crystal	space group	case	theory	remark	result
Ba2SrCaTa2O9	P-3m1	-	PBEsol	-	G_VRH 70.41 GPa; Young's modulus E in the Hill approximation 180.0 GPa; elastic stiffness c11 224.3 GPa; elastic stiffness c12 100.3 GPa; elastic stiffness c13 89.01 GPa; elastic stiffness c33 213.0 GPa
ZnNbF6	P312	+0.8% biaxial strain in the (0001) plane	PBEsol	without LO-TO splitting	highest optical phonon frequency at Γ 595 cm-1
RbCdBiI6	P312	at 1.5 GPa	r2SCAN	-	unit cell dimension a 7.764 angstrom; lattice parameter c 7.389 angstrom; crystallographic density D_x 5.030 g/cm³; average nearest-neighbor distance 3.042 angstrom; minimum first-shell distance around Cd 2.975 angstrom; maximum first-shell bond length around cadmium 2.975 angstrom
Ca2CdTe2S	Immm	-	BEEF-vdW	without LO-TO splitting	highest optical phonon frequency at Γ 221 cm-1
Rb2GaF5	P4/mmm	-	r2SCAN	-	ε_s 5.4
Ba3Sr3P3ICl2	Cm	-2.4% biaxial strain in the (001) plane	PET-OMat-S (machine-learned potential)	-	wavenumber of the lowest-lying optical phonon at the Brillouin zone centre (negative if imaginary) 54.15 cm-1
NaCdAs	F-43m	-	r2SCAN	-	E_form -0.49 eV/atom
ordered Zr0.25Ti0.75Si	Cm	+2% uniaxial strain along [100]	WC	-	DOS within ~0.2 eV of E_F 0.377 states/eV per atom; energy relative to the unstrained structure 3.023 meV/atom; uniaxial stress (+ tensile, − compressive) 3.132 GPa
ZrVNb2N4	Pmm2	-	PBEsol	-	volume per atom 10.3 Å^3/atom
YAuCu	I4mm	-	r²SCAN+SOC	-	volume per atom 19.2 Å^3/atom
Hf6PtAl2	P-62m	-	PBEsol	-	volume per atom 19.7 Å^3/atom
Ge3Sn2SeTe4	I4mm	-	r2SCAN	-	crystallographic density D_x 6.006 g/cm³; average nearest-neighbor distance 2.794 angstrom; unit cell dimension a 4.325 angstrom; lattice parameter c 30.89 angstrom; ⟨d_NN⟩ (Ge site, 6-fold coordination) 3.052 angstrom